Computed values

Formula	Symmetry	System	Method	Result
CdGeSe$_2$	No. 99	on the lattice of CdSnSe2	r2SCAN	density of states within about 0.2 eV of the Fermi level 0.170 states/eV per atom; mean Fermi velocity 4.250 10⁵ m/s
intermetallic Ni$_2$Cu$_5$	No. 166	+2.4% biaxial strain in the (0001) plane	PBEsol	density of states within about 0.2 eV of the Fermi level 0.552 states/eV per atom
gold aluminum telluride (AuAlTe$_2$)	No. 166	-	PBE	density of states within about 0.2 eV of the Fermi level 0.455 states/eV per atom; mean Fermi velocity 7.176 10⁵ m/s
Fe5Co3	C2/m	-2.4% biaxial strain in the (001) plane	PBEsol	density of states within about 0.2 eV of the Fermi level 0.839 states/eV per atom; spin polarisation near the Fermi level -36.35 %; largest spin moment on one atom 2.479 μB; mean in-plane stress, positive in tension -10.48 GPa